First-principles data

- CoSn2V3(PO4)6 in P1: r2SCAN+U EFG V$_{zz}$ (Co) 9.44 ×10²¹ V/m², EFG asymmetry parameter η at the Co site 0.18, size of the Co NMR quadrupolar coupling C$_Q$ 95.8 MHz, highest NQR transition frequency for Co 20.5 MHz